barium titanium oxide (Ba3TiO5) (P4/ncc) by r2SCAN+U → E_f -3.21 eV/atom
HfOSe (P213) by r2SCAN → E_f -2.61 eV/atom
In3Ga3TeSe5Cl6 (P-1) by HSE06 → E_f -0.92 eV/atom
C11b NbSi2 (I4/mmm) by r2SCAN → E_f -0.42 eV/atom [expt.: NbSi2 (P6222): formation enthalpy -134.2 kJ/mol]